Computed values

crystal & case & method & remark & result \\
\hline
SiH3(NMe2) adsorbed on θ-TaN(0001), with a full layer of NH in the places of the next N & molecular adsorbate, areal density 1.12 nm⁻² & vdW-DF2 & not checked against measurements; an idealized termination & adsorption energy E_ads (negative = exothermic) -0.47 eV \\
SiCl₄ on H-terminated Si₀.₅Ge₀.₅(100)-(2×1), with one H per dimer atom & molecular adsorbate, areal density 0.82 nm⁻² & RPA@PBEsol//r2SCAN+rVV10 & not checked against measurements; one random arrangement of the alloy & adsorption energy E_ads (negative = exothermic) -0.28 eV \\
GaMe2Cl adsorbed on α-cristobalite SiO2(101) with 4.9 single silanols per nm² & molecular adsorbate, areal density 0.61 nm⁻² & ωB97M-V//r2SCAN+rVV10 & the same calculation in r2SCAN+rVV10 missed its lab check; counts from the monomer, though the vapour can be largely dimers & adsorption energy E_ads (negative = exothermic) -1.11 eV \\
Ge(100)-(2×1) with one H on each dimer atom and adsorbed N₂H₄ & molecular adsorbate, areal density 0.78 nm⁻² & rev-vdW-DF2//r2SCAN+rVV10 & not checked against measurements & adsorption energy E_ads (negative = exothermic) -0.27 eV \\
C₂H₂ adsorbed on B-precovered Rh(111) with 23.8 B atoms per nm² & slab cell with a surface area of 1.01 nm² & r2SCAN+rVV10//rev-vdW-DF2 & the same calculation in rev-vdW-DF2 missed its lab check on clean surfaces; the surface itself rearranges; the layer rearranges into a lower form than its reference; the layer has a lower arrangement that the search missed; the slab's lower magnetic state isn't used & E_ads (negative if bound) -3.63 eV; change in adsorption energy relative to the clean surface (positive = weaker binding) -0.48 eV \\
HN(CH3)2 adsorbed on Si-terminated HfSi(210) (axes b < c < a) & - & r2SCAN+rVV10//rev-vdW-DF2 & the same calculation in rev-vdW-DF2 missed its lab check & E_ads (negative if bound) -1.65 eV; energy of formation from CH₄(g), NH₃(g) and H₂(g) 0.46 eV \\
benzene adsorbed on bare α-Al2O3(0001) & molecular adsorbate, areal density 0.73 nm⁻² & rev-vdW-DF2//r2SCAN+rVV10 & - & adsorption energy E_ads (negative = exothermic) -0.87 eV \\
SiHCl₃ on Co/Si-terminated CoSi(100) in the presence of preadsorbed oxygen (7.7 × 10¹⁴ atoms/cm²) & slab cell with a surface area of 1.17 nm² & rev-vdW-DF2 & this method missed its lab check on clean surfaces; the surface itself rearranges; the layer rearranges into a lower form than its reference; an adsorbed state may be short-lived; it may split as it lands; the layer has a lower arrangement that the search missed & E_ads (negative if bound) -0.85 eV \\